DFT results

gaseous MoH2Cl2⁻, quartet, anion of: dichlorodihydridomolybdenum
functional: PBE0-D3(BJ)//ωB97X-D3(BJ)
remark: the doublet is spin-contaminated, so the true gap may differ much
electronic energy of the doublet relative to the quartet: 0.59 eV

gaseous CuO2, name: copper dioxide
functional: B2GP-PLYP-D3(BJ)//ωB97X-D3(BJ)
remark: the doublet is spin-contaminated, so the true gap may differ much; a ground state's spin is unsure
electronic energy of the doublet relative to the quartet: 0.12 eV

gaseous Ru(Me-amd), name: (N,N'-dimethylacetamidinato)ruthenium
functional: PBE0-D3(BJ)//ωB97X-D3(BJ)
remark: a ground state's spin is unsure
electronic energy of the doublet relative to the quartet: 0.05 eV

gaseous Co(SiCl3)⁻, quartet, anion of: (trichlorosilyl)cobalt
functional: PBE0-D3(BJ)//ωB97X-D3(BJ)
remark: the doublet is spin-contaminated, so the true gap may differ much; a ground state's spin is unsure
electronic energy of the doublet relative to the quartet: 0.05 eV

gaseous FeH2(CO)4⁺, quartet, rearranged, cation of: tetracarbonyldihydridoiron
functional: B2GP-PLYP-D3(BJ)//ωB97X-D3(BJ)
remark: a ground state's spin is unsure
electronic energy of the doublet relative to the quartet: -0.33 eV

gaseous CoCp(PH3)⁺, quartet, cation of: (cyclopentadienyl)(phosphine)cobalt
functional: B2GP-PLYP-D3(BJ)//ωB97X-D3(BJ)
remark: the doublet is spin-contaminated, so the true gap may differ much
electronic energy of the doublet relative to the quartet: 0.49 eV

gaseous CoCp(CNMe)⁺, quartet, cation of: (cyclopentadienyl)(methyl isocyanide)cobalt
functional: r2SCAN-D4//ωB97X-D3(BJ)
remark: the doublet is spin-contaminated, so the true gap may differ much
electronic energy of the doublet relative to the quartet: 0.11 eV

gaseous PdO⁺, quartet, cation of: palladium monoxide
functional: B2GP-PLYP-D3(BJ)//ωB97X-D3(BJ)
remark: the doublet is spin-contaminated, so the true gap may differ much
electronic energy of the doublet relative to the quartet: 0.43 eV

gaseous Rh(C5Me5)⁻, quartet, anion of: (pentamethylcyclopentadienyl)rhodium
functional: ωB97M-V//ωB97X-D3(BJ)
remark: the doublet is spin-contaminated, so the true gap may differ much
electronic energy of the doublet relative to the quartet: 0.26 eV

gaseous Mo(O)HCl⁺, quartet, rearranged, cation of: chlorohydridooxomolybdenum
functional: ωB97M-V//ωB97X-D3(BJ)
electronic energy of the doublet relative to the quartet: 0.55 eV

gaseous RuF3, name: ruthenium trifluoride
functional: r2SCAN-D4//ωB97X-D3(BJ)
electronic energy of the doublet relative to the quartet: 0.55 eV

gaseous IrCl⁻, quartet, anion of: iridium monochloride
functional: ωB97M-V//ωB97X-D3(BJ)
remark: a ground state's spin is unsure
electronic energy of the doublet relative to the quartet: 0.08 eV

gaseous PdOCl, name: chlorooxopalladium
functional: B2GP-PLYP-D3(BJ)//ωB97X-D3(BJ)
remark: the doublet is spin-contaminated, so the true gap may differ much
electronic energy of the doublet relative to the quartet: 0.36 eV

gaseous W(NH2)3, name: triamidotungsten
functional: B2GP-PLYP-D3(BJ)//ωB97X-D3(BJ)
electronic energy of the doublet relative to the quartet: 0.18 eV

gaseous Ru(PMe3)⁺, quartet, cation of: (trimethylphosphine)ruthenium
functional: PBE0-D3(BJ)//ωB97X-D3(BJ)
remark: the doublet is spin-contaminated, so the true gap may differ much
electronic energy of the doublet relative to the quartet: 0.56 eV

gaseous Mo(OMe)3, name: trimethoxomolybdenum
functional: r2SCAN-D4//ωB97X-D3(BJ)
electronic energy of the doublet relative to the quartet: 0.53 eV

gaseous Co(OAc)⁻, quartet, rearranged, anion of: (acetato)cobalt
functional: ωB97M-V//ωB97X-D3(BJ)
remark: the doublet is spin-contaminated, so the true gap may differ much
electronic energy of the doublet relative to the quartet: 0.52 eV

gaseous Ir(O)H⁺, quartet, cation of: hydridooxoiridium
functional: B2GP-PLYP-D3(BJ)//ωB97X-D3(BJ)
remark: the doublet is spin-contaminated, so the true gap may differ much
electronic energy of the doublet relative to the quartet: 0.46 eV

gaseous Ta(SH)⁺, quartet, cation of: (sulfanyl)tantalum
functional: ωB97M-V//ωB97X-D3(BJ)
remark: the doublet is spin-contaminated, so the true gap may differ much
electronic energy of the doublet relative to the quartet: 0.19 eV

gaseous ReCl3⁺, quartet, cation of: rhenium trichloride
functional: PBE0-D3(BJ)//ωB97X-D3(BJ)
remark: the doublet is spin-contaminated, so the true gap may differ much
electronic energy of the doublet relative to the quartet: 0.57 eV

gaseous Mo(CO)2(N2)⁺, quartet, cation of: dicarbonyl(dinitrogen)molybdenum
functional: B2GP-PLYP-D3(BJ)//ωB97X-D3(BJ)
remark: a ground state's spin is unsure
electronic energy of the doublet relative to the quartet: 0.03 eV

gaseous TiCpH⁻, quartet, anion of: (cyclopentadienyl)hydridotitanium
functional: ωB97M-V//ωB97X-D3(BJ)
remark: the doublet is spin-contaminated, so the true gap may differ much; a ground state's spin is unsure; more diffuse functions might bind the anion more
electronic energy of the doublet relative to the quartet: 0.12 eV

gaseous MoO⁺, quartet, cation of: molybdenum monoxide
functional: B2GP-PLYP-D3(BJ)//ωB97X-D3(BJ)
remark: a ground state's spin is unsure
electronic energy of the doublet relative to the quartet: 0.15 eV

gaseous Os(OH)2⁻, quartet, anion of: dihydroxoosmium
functional: ωB97M-V//ωB97X-D3(BJ)
remark: the doublet is spin-contaminated, so the true gap may differ much
electronic energy of the doublet relative to the quartet: 0.48 eV